DFT results

V$_{2}$GaC in P6$_{3}$/mmc, point defect F$_{C}$, 1-in-8 replacement by PET-MAD-S 1.6 (machine-learned potential) → substitutional energy -0.05 eV
K2NaAlP2 in Ibam, Hg substituting for Na, 25% Hg by r2SCAN meta-GGA → a 6.666 Å, length of lattice vector b 14.59 Å, lattice constant c 6.251 Å, ⟨d⟩ from the doped site to its 12 NNs 3.169 Å, change in average atomic volume 0.618 %
La$_{5}$Ag$_{2}$Sb in I4/mcm, neutral point defect N$_{i}$, calculated in a cell of 32 atoms by DFT (PBEsol) → electronic density of states near the Fermi level (within about 0.4 eV) 1.182 states/eV per atom
Sc$_{5}$CSe$_{4}$ in I4/m, point defect S$_{Se}$, 1-in-12 replacement by r2SCAN meta-GGA → substitutional energy -0.59 eV
tribarium silicate (Ba$_{3}$SiO$_{5}$) in I4/mcm, point defect Ru$_{Si}$, 1-in-4 replacement by DFT-LDA → net spin magnetization integrated over the cell 2 μ_B, maximum site-projected spin moment 1.159 μ_B
ZrSiS4 in P2/m by HISS+SOC (remark: doubtful: it includes the strain energy of another functional's geometry) → ΔH$_{mix}$ relative to SiS$_{2}$ (P$\bar{3}$m1) and ZrS$_{2}$ (P$\bar{3}$m1) 150.6 meV per atom
Ba$_{2}$CN$_{2}$Br$_{2}$ in C2/m, neutral point defect V$_{Ba}$, 28-atom cell, chemical potentials of the pure elements by r2SCAN+rVV10 → formation enthalpy 8.52 eV
Ba$_{4}$Ta$_{2}$O$_{9}$ in P6$_{3}$/m, point defect Br$_{O}$ (4-fold site), 1-in-18 replacement by HSEsol → calculated largest gap near E$_{F}$ 3.479 eV, calculated HOMO-LUMO energy gap ΔE$_{HL}$ 1.673 eV, net spin magnetization integrated over the cell 1 μ_B
filled β-Mn-type Mo$_{3}$Ni$_{2}$N by vdW-DF3-opt2 → electronic density of states near the Fermi level (within about 0.4 eV) 0.637 states/eV per atom
PdNi$_{5}$Se$_{8}$ in F$\bar{4}$3m by MACE-MPA-0 (machine-learned potential) → mean atomic volume 18.6 A^3/atom
LuCo$_{3}$B$_{2}$ in P6/mmm, neutral point defect H$_{i}$, 36-atom cell, chemical potentials of the pure elements by r2SCAN+rVV10 → formation enthalpy 0.08 eV
Rb$_{2}$GeAs$_{2}$ in Ibam by HSE06 hybrid DFT → calculated largest gap near E$_{F}$ 1.547 eV, calculated HOMO-LUMO energy gap ΔE$_{HL}$ 1.547 eV